the aqueous cleavage of the B-O bond of B(OH)2-OB(OH)2 (a cluster model of B2O3) by acid hydrolysis with H3O⁺ (3 further explicit waters, etchant at 1 mol/L, associative path) was studied in DLPNO-CCSD(T)/CBS//B3LYP-D4 plus ωB97M-V/SMD solvation (remark: this method missed its lab check; probably too high, as the hydronium must stay beside the bond), where its Δ‡G at 25 °C (greatest increase from the reactants or any preceding local minimum) equals 69.3 kJ mol⁻¹ and its decadic logarithm of the Eyring–Polanyi rate per bond in s⁻¹ at 25 °C with etchant at 1 mol dm⁻³ equals 0.7.
Within PBE0-D3(BJ)/SMD//B3LYP-D4, hydrolytic cleavage of the silicon–tin bond of the SiGeSn model compound SiF$_3$-SnH$_3$ by H2O in an aqueous medium (extra explicit H2O: 3, medium: pure water, mechanism: associative) (remark: this method missed its lab check) is found to have a Δ‡G at 25 °C (greatest increase from the reactants or any preceding local minimum) of 51.1 kJ mol⁻¹ and a base-10 logarithm of the per-bond Eyring rate (s⁻¹) in neat water at 25 °C of 3.8.
the cleavage of the Si–O bond by aqueous OH⁻ in the Si(OH)$_3$-OSiH$_3$ cluster model of SiO$_2$ (no further explicit waters, etchant at 1 mol/L, associative path) was studied in DLPNO-CCSD(T)/CBS//B3LYP-D4 plus ωB97M-V/SMD solvation (remark: this method missed its lab check; with so few waters the separated reactants lie too high, so the etchant seems too reactive), where its Δ‡G at 25 °C (greatest increase from the reactants or any preceding local minimum) equals 56.8 kJ mol⁻¹ and its decadic logarithm of the Eyring–Polanyi rate per bond in s⁻¹ at 25 °C with etchant at 1 mol dm⁻³ equals 2.8.
Within DLPNO-CCSD(T)/CBS//B3LYP-D4 plus ωB97M-V/SMD solvation, the aqueous cleavage of the Si-Si bond of Si(OH)3-SiH3 (a cluster model of silicon) by acid hydrolysis with H3O⁺ (3 further explicit waters, etchant at 1 mol/L, associative path) (remark: this method missed its lab check; probably too high, as the hydronium must stay beside the bond) is found to have a Δ‡G at 25 °C (greatest increase from the reactants or any preceding local minimum) of 154.0 kJ mol⁻¹ and a decadic logarithm of the Eyring–Polanyi rate per bond in s⁻¹ at 25 °C with etchant at 1 mol dm⁻³ of -14.2.
Within ωB97M-V/SMD//B3LYP-D4, Si–N bond cleavage in Si(OH)$_3$-NHSiH$_3$ (a silicon nitride cluster model) by OH⁻ with N(CH$_3$)$_4$⁺ in aqueous solution (3 additional explicit water molecules, 1 M preassociated etchant, associative pathway) (remark: this method missed its lab check; ωB97M-V's Si-N barriers are far below those from measured etch rates) is found to have a Δ‡G at 25 °C (greatest increase from the reactants or any preceding local minimum) of 59.2 kJ mol⁻¹ and a log10(k$_{Eyring}$/s⁻¹) per bond at 25 °C with 1 mol/L pre-associated etchant of 2.4.
the attack of H$_3$PO$_4$(aq) that breaks the Si–N bond of Si(OH)$_2$F-NHSiH$_3$ (a cluster representing silicon nitride) (1 M etchant, 3 more waters treated explicitly, associative channel) was studied in LC-ωPBE-D3(BJ)/SMD//B3LYP-D4 (remark: this method missed its lab check; ωB97M-V's Si-N barriers are far below those from measured etch rates), where its Δ‡G at 25 °C (greatest increase from the reactants or any preceding local minimum) equals 30.9 kJ mol⁻¹ and its decadic logarithm of the Eyring–Polanyi rate per bond in s⁻¹ at 25 °C with etchant at 1 mol dm⁻³ equals 7.4.
Within ωB97M-V/C-PCM//B3LYP-D4, the aqueous cleavage of the Ge-Ge bond of Ge(OH)3-GeH3 (a cluster model of germanium) by HF (3 further explicit waters, etchant at 1 mol/L, associative path) (remark: this method missed its lab check; ωB97M-V's barriers for Ge and SiGe are far above those from measured etch rates) is found to have a Δ‡G at 25 °C (greatest increase from the reactants or any preceding local minimum) of 162.5 kJ mol⁻¹ and a decadic logarithm of the Eyring–Polanyi rate per bond in s⁻¹ at 25 °C with etchant at 1 mol dm⁻³ of -15.7.
Within ωB97M-V/SMD//B3LYP-D4, In-N bond breaking by HF(aq) plus H$_3$O⁺(aq) in InN modeled as an In(OH)$_2$(H$_2$O)-NHIn(OH)$_2$(H$_2$O) cluster (extra explicit H2O: 3, etchant: 1 mol/L, preassociated, pathway: metal binds incoming ligand first) (remark: this method missed its lab check; the metal has fewer neighbors than in many solids, so may react far more easily than its film; the metal may hold too few waters; ωB97M-V's barriers on metals are below measured ones; forms with a further bridge, which can be much lower, were left out) is found to have a Δ‡G at 25 °C (greatest increase from the reactants or any preceding local minimum) of 69.7 kJ mol⁻¹ and a log10(k$_{Eyring}$/s⁻¹) per bond at 25 °C with 1 mol/L pre-associated etchant of 0.6.
GeH(GeH$_3$)$_2$-H oxidation at the Ge-H bond (Ge cluster model, oxidant: H$_2$O$_2$, solvent: water) (etchant conc. 1 M, single-step oxidation, 6 added explicit H₂O) was studied in PBE0-D3(BJ)/SMD//B3LYP-D4 (remark: this method missed its lab check; B3LYP-D4 and ωB97M-V disagree, so the saddle may be misplaced; ωB97M-V's barriers for Ge and SiGe are far above those from measured etch rates), where its Δ‡G at 25 °C (greatest increase from the reactants or any preceding local minimum) equals 127.3 kJ mol⁻¹ and its decadic logarithm of the Eyring–Polanyi rate per bond in s⁻¹ at 25 °C with etchant at 1 mol dm⁻³ equals -9.5.
Si-Ge bond oxidation in an aqueous medium with H$_2$O$_2$ as the oxidizing agent (SiGe represented by a Si(GeH$_3$)$_3$-GeH$_3$ cluster) (3 more waters included explicitly, 1 mol dm⁻³ etchant, oxidation proceeds stepwise) was studied in r2SCAN-D4/SMD//B3LYP-D4 (remark: this method missed its lab check; ωB97M-V's barriers for Ge and SiGe are far above those from measured etch rates), where its Δ‡G at 25 °C (greatest increase from the reactants or any preceding local minimum) equals 101.3 kJ mol⁻¹ and its decadic logarithm of the Eyring–Polanyi rate per bond in s⁻¹ at 25 °C with etchant at 1 mol dm⁻³ equals -5.0.
Si-O bond breaking by HF(aq) plus H$_3$O⁺(aq) in SiO$_2$ modeled as a Si(OSiH$_3$)$_3$-OSiH$_3$ cluster (3 additional explicit water molecules, 1 M preassociated etchant, associative pathway) was studied in ωB97M-V/C-PCM//B3LYP-D4 (remark: this method missed its lab check), where its Δ‡G at 25 °C (greatest increase from the reactants or any preceding local minimum) equals 94.3 kJ mol⁻¹ and its log10(k$_{Eyring}$/s⁻¹) per bond at 25 °C with 1 mol/L pre-associated etchant equals -3.7.
Within ωB97M-V/C-PCM//B3LYP-D4, the cleavage of the Si–O bond by aqueous H$_2$F$_3$⁻ in the SiF$_3$-OSiH$_3$ cluster model of SiO$_2$ (1 M etchant, 3 more waters treated explicitly, associative channel) (remark: this method missed its lab check) is found to have a Δ‡G at 25 °C (greatest increase from the reactants or any preceding local minimum) of 34.3 kJ mol⁻¹ and a decadic logarithm of the Eyring–Polanyi rate per bond in s⁻¹ at 25 °C with etchant at 1 mol dm⁻³ of 6.8.
the aqueous oxidation of the Ge-Si bond of GeH3-SiH3 (a cluster model of SiGe) by HO2⁻ (3 further explicit waters, etchant at 1 mol/L, multistep oxidation) was studied in ωB97M-V/C-PCM//B3LYP-D4 (remark: this method missed its lab check; ωB97M-V's barriers for Ge and SiGe are far above those from measured etch rates), where its Δ‡G at 25 °C (greatest increase from the reactants or any preceding local minimum) equals 35.1 kJ mol⁻¹ and its decadic logarithm of the Eyring–Polanyi rate per bond in s⁻¹ at 25 °C with etchant at 1 mol dm⁻³ equals 6.7.
the aqueous cleavage of the Si-N bond of Si(OPO(OH)2)(OH)2-NHSiH3 (a cluster model of nitride in phosphoric acid) by HF with H3O⁺ (3 additional explicit water molecules, 1 M preassociated etchant, associative pathway) was studied in LC-ωPBE-D3(BJ)/SMD//B3LYP-D4 (remark: this method missed its lab check; ωB97M-V's Si-N barriers are far below those from measured etch rates), where its Δ‡G at 25 °C (greatest increase from the reactants or any preceding local minimum) equals 21.7 kJ mol⁻¹ and its log10(k$_{Eyring}$/s⁻¹) per bond at 25 °C with 1 mol/L pre-associated etchant equals 9.0.
the attack of NH$_3$(aq) that breaks the Si–N bond of Si(OH)$_3$-NHSiH$_3$ (a cluster representing silicon nitride) (explicit solvation by 3 further H2O, 1 mol dm⁻³ etchant, associative mechanism as an alternative to the lowest route found) was studied in ωB97M-V/SMD//B3LYP-D4 (remark: this method missed its lab check; ωB97M-V's Si-N barriers are far below those from measured etch rates), where its Δ‡G at 25 °C (greatest increase from the reactants or any preceding local minimum) equals 83.0 kJ mol⁻¹.
Within ωB97M-V/C-PCM//B3LYP-D4, the cleavage of the Si–N bond by aqueous OH⁻ in the Si(NH$_2$)$_3$-N(CH$_3$)SiH$_3$ cluster model of SiCN (1 M etchant, 3 more waters treated explicitly, associative channel) (remark: this method missed its lab check; ωB97M-V's Si-N barriers are far below those from measured etch rates) is found to have a Δ‡G at 25 °C (greatest increase from the reactants or any preceding local minimum) of 88.1 kJ mol⁻¹ and a decadic logarithm of the Eyring–Polanyi rate per bond in s⁻¹ at 25 °C with etchant at 1 mol dm⁻³ of -2.6.
Within ωB97M-V/SMD//B3LYP-D4, the aqueous cleavage of the In-As bond of In(OH)2(H2O)-AsH2 (a cluster model of InAs) by HF2⁻ (3 further explicit waters, etchant at 1 mol/L, a path on which the metal first binds the new group) (remark: this method missed its lab check; the metal has fewer neighbors than in many solids, so may react far more easily than its film; the metal may hold too few waters; ωB97M-V's barriers on metals are below measured ones) is found to have an activation free energy at 25 °C (largest rise from the reactants or any earlier minimum, on or off the pathway) of 98.1 kJ mol⁻¹ and a decadic logarithm of the Eyring–Polanyi rate per bond in s⁻¹ at 25 °C with etchant at 1 mol dm⁻³ of -4.4.
Within ωB97M-V/C-PCM//B3LYP-D4, Ge-Ge bond cleavage by F⁻ in the germanium cluster model Ge(GeH$_3$)F$_2$-GeH$_3$ in water (1 M etchant, 3 more waters treated explicitly, associative channel) (remark: this method missed its lab check; B3LYP-D4 and ωB97M-V disagree, so the saddle may be misplaced; ωB97M-V's barriers for Ge and SiGe are far above those from measured etch rates) is found to have a Δ‡G at 25 °C (greatest increase from the reactants or any preceding local minimum) of 110.6 kJ mol⁻¹ and a decadic logarithm of the Eyring–Polanyi rate per bond in s⁻¹ at 25 °C with etchant at 1 mol dm⁻³ of -6.6.
Within ωB97M-V/SMD//B3LYP-D4, Si(CH$_3$)$_3$–OSiH$_3$ + H$_3$PO$_4$ (aqueous Si–O cleavage, low-k organosilicate cluster model) (3 extra explicit H2O, [etchant] = 1 M, direct route, no adduct) (remark: this method missed its lab check) is found to have a Δ‡G at 25 °C (greatest increase from the reactants or any preceding local minimum) of 104.7 kJ mol⁻¹, a decadic logarithm of the Eyring–Polanyi rate per bond in s⁻¹ at 25 °C with etchant at 1 mol dm⁻³ of -5.5 and a log_10 of the per-bond second-order Eyring rate constant (M⁻¹ s⁻¹) at 25 °C in the dilute limit of -5.5.
Within r2SCAN-D4/SMD//B3LYP-D4, the combined attack of H$_3$PO$_4$(aq) and H$_3$O⁺(aq) that cleaves the Si–N bond in silicon nitride modeled as the cluster Si(NHSiH$_3$)$_2$(OH)-NHSiH$_3$ (3 further explicit waters, etchant at 1 mol/L, its parts already together, a second alternative to the lowest path found, associative path) (remark: this method missed its lab check; ωB97M-V's Si-N barriers are far below those from measured etch rates) is found to have a Δ‡G at 25 °C (greatest increase from the reactants or any preceding local minimum) of 45.4 kJ mol⁻¹.
Within r2SCAN-D4/SMD//B3LYP-D4, the aqueous cleavage of the Si-C bond of Si(OH)3-C(SiH3)3 (a cluster model of SiC or SiCO) by HF2⁻ (3 further explicit waters, etchant at 1 mol/L, an alternative to the lowest path found, associative path) (remark: this method missed its lab check) is found to have a Δ‡G at 25 °C (greatest increase from the reactants or any preceding local minimum) of 74.3 kJ mol⁻¹.
aqueous-phase scission of the gallium–nitrogen bond in Ga(OH)$_2$(H$_2$O)-NH$_2$ (a molecular model for GaN) by HBr (extra explicit H2O: 3, etchant: 1 mol/L, preassociated, pathway: metal binds incoming ligand first) was studied in LC-ωPBE-D3(BJ)/SMD//B3LYP-D4 (remark: this method missed its lab check; the metal has fewer neighbors than in many solids, so may react far more easily than its film; the metal may hold too few waters; ωB97M-V's barriers on metals are below measured ones), where its Δ‡G at 25 °C (greatest increase from the reactants or any preceding local minimum) equals 43.8 kJ mol⁻¹ and its log10(k$_{Eyring}$/s⁻¹) per bond at 25 °C with 1 mol/L pre-associated etchant equals 5.1.
the Si–Sn oxidation reaction between HO$_2$⁻ and the Si(OH)$_3$–SnH$_3$ molecular cluster model of SiGeSn in aqueous solution (3 more waters included explicitly, 1 mol dm⁻³ etchant, oxidation proceeds stepwise) was studied in ωB97M-V/C-PCM//B3LYP-D4 (remark: this method missed its lab check), where its Δ‡G at 25 °C (greatest increase from the reactants or any preceding local minimum) equals 36.5 kJ mol⁻¹ and its decadic logarithm of the Eyring–Polanyi rate per bond in s⁻¹ at 25 °C with etchant at 1 mol dm⁻³ equals 6.4.
Within r2SCAN-D4/SMD//B3LYP-D4, the aqueous oxidation of the Si-Si bond of SiH3-SiH3 (a cluster model of silicon) by peracetic acid (etchant conc. 1 M, single-step oxidation, 3 added explicit H₂O) (remark: this method missed its lab check) is found to have a Δ‡G at 25 °C (greatest increase from the reactants or any preceding local minimum) of 75.4 kJ mol⁻¹ and a decadic logarithm of the Eyring–Polanyi rate per bond in s⁻¹ at 25 °C with etchant at 1 mol dm⁻³ of -0.4.
the aqueous-phase reaction in which H$_2$O$_2$ oxidizes the Si-H bond of a Si(GeH$_3$)(SiH$_3$)(OH)-H cluster used to model SiGe (3 further explicit waters, etchant at 1 mol/L, a second alternative to the lowest path found, one-step oxidation) was studied in ωB97M-V/SMD//B3LYP-D4 (remark: this method missed its lab check; probably too high, as this functional overestimates saddles with a long O-O bond), where its Δ‡G at 25 °C (greatest increase from the reactants or any preceding local minimum) equals 162.7 kJ mol⁻¹.
Si(NH$_2$)$_3$–NHSi(CH$_3$)$_3$ + H2O (aqueous Si–N cleavage assisted by H$_3$PO$_4$, SiCN cluster model) (explicit solvation by 3 further H2O, 1 mol dm⁻³ etchant, associative mechanism as an alternative to the lowest route found) was studied in LC-ωPBE-D3(BJ)/SMD//B3LYP-D4 (remark: this method missed its lab check; ωB97M-V's Si-N barriers are far below those from measured etch rates), where its Δ‡G at 25 °C (greatest increase from the reactants or any preceding local minimum) equals 99.5 kJ mol⁻¹.
Within ωB97M-V/C-PCM//B3LYP-D4, the aqueous cleavage of the Si-O bond of Si(CH3)3-OSiH3 (a cluster model of a low-k organosilicate) by F⁻ (3 further explicit waters, etchant at 1 mol/L, associative path) (remark: this method missed its lab check) is found to have a Δ‡G at 25 °C (greatest increase from the reactants or any preceding local minimum) of 83.8 kJ mol⁻¹ and a decadic logarithm of the Eyring–Polanyi rate per bond in s⁻¹ at 25 °C with etchant at 1 mol dm⁻³ of -1.9.
Within r2SCAN-D4/SMD//B3LYP-D4, the aqueous cleavage of the P-O bond of PO(OH)2-OSi(OH)3 (a cluster model of phosphosilicate glass) by H3PO4 (3 further explicit waters, etchant at 1 mol/L, an alternative to the lowest path found, dissociative path) (remark: this method missed its lab check; rough, as a constrained structure stands in for a saddle) is found to have a Δ‡G at 25 °C (greatest increase from the reactants or any preceding local minimum) of 152.5 kJ mol⁻¹.
Within r2SCAN-D4/SMD//B3LYP-D4, P–O bond cleavage in PH(O)(OCH$_2$CH$_3$)-OCH$_2$CH$_3$ via acid hydrolysis with H$_3$O⁺ in water (1 M etchant, 3 more waters treated explicitly, direct channel with no intermediate adduct, distinct from the lowest-lying path found) (remark: this method missed its lab check; a structure keeps a stray imaginary mode; probably too high, as the hydronium must stay beside the bond) is found to have a Δ‡G at 25 °C (greatest increase from the reactants or any preceding local minimum) of 120.3 kJ mol⁻¹.
Within r2SCAN-D4/SMD//B3LYP-D4, the aqueous cleavage of the Si-N bond of Si(NH2)2F-NHSiH3 (a cluster model of silicon nitride) by H2SO4 (3 further explicit waters, etchant at 1 mol/L, its parts already together, associative path) (remark: this method missed its lab check; probably overstates the barrier, as another protonated group would leave first; ωB97M-V's Si-N barriers are far below those from measured etch rates) is found to have a Δ‡G at 25 °C (greatest increase from the reactants or any preceding local minimum) of 33.9 kJ mol⁻¹ and a log10(k$_{Eyring}$/s⁻¹) per bond at 25 °C with 1 mol/L pre-associated etchant of 6.9.
Within r2SCAN-D4/SMD//B3LYP-D4, aqueous-phase scission of the indium–oxygen bond in In(OH)$_2$(H$_2$O)-OIn(OH)$_2$(H$_2$O) (a molecular model for In$_2$O$_3$) by HCl (extra explicit H2O: 3, etchant: 1 mol/L, preassociated, pathway: metal binds incoming ligand first) (remark: this method missed its lab check; the metal has fewer neighbors than in many solids, so may react far more easily than its film; the metal may hold too few waters; ωB97M-V's barriers on metals are below measured ones; forms with a further bridge, which can be much lower, were left out) is found to have a Δ‡G at 25 °C (greatest increase from the reactants or any preceding local minimum) of 31.0 kJ mol⁻¹ and a log10(k$_{Eyring}$/s⁻¹) per bond at 25 °C with 1 mol/L pre-associated etchant of 7.4.
Within LC-ωPBE-D3(BJ)/SMD//B3LYP-D4, the aqueous cleavage of the Hf-O bond of Hf(OH)3-OY(OH)2(H2O) (a cluster model of doped or mixed HfO2) by HF2⁻ (3 further explicit waters, etchant at 1 mol/L, a path on which the metal first binds the new group) (remark: this method missed its lab check; rough, as its top isn't a saddle; the metal has fewer neighbors than in many solids, so may react far more easily than its film; the metal may hold too few waters; ωB97M-V's barriers on metals are below measured ones; forms with a further bridge, which can be much lower, were left out) is found to have a Δ‡G at 25 °C (greatest increase from the reactants or any preceding local minimum) of 51.6 kJ mol⁻¹ and a decadic logarithm of the Eyring–Polanyi rate per bond in s⁻¹ at 25 °C with etchant at 1 mol dm⁻³ of 3.7.